Computed values

SevenNet-0 (machine-learned potential) gives SrSn$_{3}$Te$_{4}$ in Pm$\bar{3}$m, cubic a VRH shear modulus G of 18.83 GPa, a Hill-averaged Young's modulus of 48.41 GPa, an elastic constant C$_{11}$ of 93.98 GPa, an elastic constant C$_{12}$ of 9.45 GPa, an elastic constant C$_{44}$ of 10.19 GPa and a polycrystalline Poisson's ratio ν (Hill average) of 0.285.
SCAN predicts that InGaSb$_{2}$N$_{4}$ in Pm, monoclinic has an electronic DOS in a window of about ±0.2 eV centered on the Fermi energy of 0.062 states/eV per atom.